Simulation summary

[rev-vdW-DF2] Sb2O3 in Pmmn: density = 5.702 g/cm3, mean nearest-neighbour distance = 2.043 Å, lattice parameter a = 3.382 Å, unit-cell parameter b = 13.06 Å, lattice parameter c = 3.843 Å, shortest Sb–X distance (X any atom) = 2.015 Å [observed: Sb2O3 (orthorhombic, Pccn): density = 5.7 g/cm³ (approximate)]
[r²SCAN] orthorhombic Lu2TiNbO7 in #63: density = 7.527 g/cm3, mean nearest-neighbour distance = 2.063 Å, lattice parameter a = 10.29 Å, unit-cell parameter b = 7.172 Å, lattice parameter c = 7.203 Å, mean distance d_avg of the 8 nearest atoms from the Ti site = 2.405 Å
[r²SCAN] HfZr2S6 in P-3m1: density = 5.244 g/cm3, mean nearest-neighbour distance = 2.555 Å, lattice parameter a = 4.702 Å, lattice parameter c = 9.151 Å, mean distance d_avg of the 4 nearest atoms from the S site = 2.708 Å
[GGA-PBEsol] cubic HfFe2Al in #225, +2% uniaxial strain along [110]: density = 9.895 g/cm3, mean nearest-neighbour distance = 2.563 Å, minimum first-shell distance around Hf = 2.569 Å, longest Hf–X distance (X = first-shell neighbor) = 2.603 Å, average strain perpendicular to the loading direction = -0.502 %
[r²SCAN] rhombohedral ordered Sn2.5Ge1.5C in #160: density = 5.907 g/cm3, mean nearest-neighbour distance = 2.385 Å, lattice parameter a = 4.026 Å, lattice parameter c = 50.19 Å, first-shell ⟨d⟩ at the Sn site = 2.457 Å
[r²SCAN] V5W3Pd4 in I4mm, I4mm order with 33% unlike pairs: density = 11.74 g/cm3, mean nearest-neighbour distance = 2.614 Å, lattice parameter a = 4.314 Å, lattice parameter c = 18.73 Å
[HSE] tetragonal Pb2Lu2O5 in #123: density = 9.523 g/cm3, mean nearest-neighbour distance = 2.278 Å, lattice parameter a = 4.256 Å, lattice parameter c = 8.127 Å, first-shell ⟨d⟩ at the Pb site = 2.966 Å
[r²SCAN+D3(BJ)] triclinic C12H8Br2AgN4 in #2: density = 2.378 g/cm3, mean nearest-neighbour distance = 1.288 Å, lattice parameter a = 7.114 Å, unit-cell parameter b = 7.183 Å, lattice parameter c = 8.047 Å, mean distance d_avg of the 2 nearest atoms from the Ag site = 2.194 Å